a-SiO₂ (4.1 OH/nm²), MoCl5 adsorbed on a full inhibitor layer of (dimethylamino)trimethylsilane (bound by SiMe3(NMe2) + H* → SiC3H9* + C2H7N; 2.8 per nm²), less one molecule per cell,, 1.45 nm² periodic slab model / rev-vdW-DF2//r2SCAN+rVV10 (remark: not checked against measurements; one patch of a glass that a learned potential made; the slab has a lower form) / energy of molecular adsorption, with negative values meaning bound: -0.58 eV
amorphous InGaZnO₄, Ga atom (with a share of the trapped electrons; neighbours O at 1.88, 1.89 and 1.92 Å; nearest metal In at 2.74 Å; 1.74 Å from the defect) at an O vacancy (charge 0; the missing O was bonded to 1 In, 1 Ga and 2 Zn; nearest metals In at 1.7 Å, Ga at 1.7 Å, Zn at 2.4 Å, Zn at 2.8 Å and In at 3.6 Å) / DFT-r2SCAN (remark: not checked against measurements; a learned potential made the glass; with the core hole its sign may differ) / initial-state gallium 1s core-electron binding energy minus its mean value in the film without defects: 0.15 eV / initial-state Ga 1s core-level binding energy shift relative to the same atom in the defect-free structure: -0.05 eV
oxygen–silver neutral-atom pair in isolation, lowest state found, E(AB) − E(A) − E(B) / scalar-relativistic r2SCAN (remark: not checked against measurements) / interatomic potential energy U(r) at r = 0.5 Å: 759.4 eV / interatomic potential energy U(r) at r = 0.6 Å: 412.7 eV / interatomic potential energy U(r) at r = 0.7 Å: 232.4 eV / interatomic potential energy U(r) at r = 0.8 Å: 136.4 eV / interatomic potential energy U(r) at r = 0.9 Å: 82.22 eV / interatomic potential energy U(r) at r = 1 Å: 49.86 eV
hydroxylated hexagonal La2O3(0001), with 10.0 OH per nm², reaction OH* + aniline → NHPh* + H2O, 1.20 nm² cell, gas at 10 Pa / transition-state theory on HSE06-D3(BJ)//r2SCAN+rVV10 (remark: not checked against measurements; the slab has a lower form; the surface has many forms, and lower ones may exist) / Arrhenius-form activation energy for release of the gaseous product from the surface at 250 °C: 1.30 eV / log10 of the rate coefficient for desorption of the gaseous product in s⁻¹ at 250 °C: 4.3
bare Ru(0001), reaction Hf(NEtMe)4 → C12H31HfN4* + H* (by C-H scission; Hf(NEtMe)4 = tetrakis(ethylmethylamido)hafnium) at a full inhibitor layer of aniline (bound by aniline → C6H6N* + ½ H2; 1.9 per nm²), 1.57 nm² cell / r2SCAN+rVV10 (remark: not checked against measurements) / ETS relative to the separated reactants: -0.34 eV / activation barrier from the adsorbed state: 0.85 eV / increase in TS energy caused by the inhibitor, relative to the uninhibited surface, each at its best site: 3.11 eV / adsorbed-product state energy with respect to the isolated reactants: -1.08 eV
one Ru atom on free-standing monolayer 1T-TiS2 with one S vacancy in the upper face / RPBE on r2SCAN+rVV10 geometries (remark: the same calculation in r2SCAN+rVV10 missed its lab check; a lower state that displaces an atom of the sheet isn't counted) / binding energy at the most stable site, relative to the free atom (positive = bound): 4.46 eV / energy change from an adatom on the pristine sheet to the most stable site: -0.06 eV
nickel monoaluminide (space group Pm-3m), migration of the boron interstitial, rate-limiting transition state for 3D diffusion, B with 4 Ni and 2 Al neighbors / DFT-r2SCAN / energy ħω of the lower of the two B modes transverse to the diffusion path (frozen lattice): 72 meV / energy ħω of the higher of the two B modes transverse to the diffusion path (frozen lattice): 109 meV
SnO₂ (P42/mnm) at a substitutional F doping level of 5.7×10²⁰/cm³ (1.04% of O positions), regularly spaced neutral dopants, constrained to the pristine r2SCAN cell, no SO coupling / TASK on r2SCAN geometries (remark: not checked against measurements) / Fermi level relative to the conduction band minimum: 0.821 eV